DFT results

rev-vdW-DF2 run on the reaction Hf(NH2)Br4* → Hf(NH2)Br3* + Br* on Hf/N-terminated HfN(100) finished: Hf-Br distance in the transition state (breaking bond) = 3.43 Å, magnitude of the transition state's imaginary frequency (rigid slab) = 29 cm-1, net Bader charge on the adsorbate in the transition state = -1.26 e, zero-point correction to the forward barrier = -0.01 eV